{"compound": "magnesium silicide(100) surface", "space_group": "#129", "system": "d_slab = 6.2 Å", "method": "r²SCAN+rVV10", "work function φ [eV]": 4.02}
{"compound": "TiMoC₂(101̄0) surface", "space_group": "#166", "system": "d_slab = 3.5 Å", "method": "N12-SX", "work function φ [eV]": 3.61}
{"compound": "Sr₃PdCu", "system": "(010)-cut slab, thickness ≈ 8 Å, indices referred to the ordered cell", "method": "DFT-HSE06", "remark": "doubtful: this k-mesh is coarse for a metal", "work function φ [eV]": 2.63}
{"compound": "Hf₂ZrNbN₄(112̄0) surface", "space_group": "#166", "system": "d_slab = 4.7 Å", "method": "r²SCAN+D3(BJ)", "work function φ [eV]": 3.53}
{"compound": "GdPtP(112̄0) surface", "space_group": "#187", "system": "d_slab = 4.1 Å", "method": "DFT-PBEsol", "work function φ [eV]": 3.90}
{"compound": "B₂PSb(112̄0) surface", "space_group": "#160", "system": "d_slab = 5.2 Å", "method": "LAK", "work function φ [eV]": 5.34}
{"compound": "ordered IrIn₀.₂Al₀.₈(110) surface", "space_group": "#123", "system": "d_slab = 8.4 Å", "method": "DFT-r2SCAN", "work function φ [eV]": 5.02}
{"compound": "Mg₂Rh₃In(101) surface", "space_group": "#123", "system": "d_slab = 11.9 Å", "method": "DFT-HSE06", "work function φ [eV]": 3.79}
{"compound": "TiNbMoCo(100) surface", "space_group": "#44", "system": "d_slab = 8.0 Å", "method": "DFT-PBEsol", "remark": "doubtful: the cells may differ in a second way, such as a distortion that only some of them made, so their differences needn't come from the stated change", "work function φ [eV]": 3.85}
{"compound": "W2MoVO8", "space_group": "Cmmm", "system": "(010) surface, 6.8 Å film", "method": "DFT-PBEsol", "work function φ [eV]": 5.64}
{"compound": "SrAgZn₂In(100) surface", "space_group": "#44", "system": "d_slab = 8.6 Å", "method": "optB86b-vdW", "work function φ [eV]": 3.58}
{"compound": "TaWAu", "system": "(100)-cut slab, ≈8 Å thick, Au → Ag substitution at the outermost Au sites", "method": "DFT-r2SCAN", "work function φ [eV]": 4.11}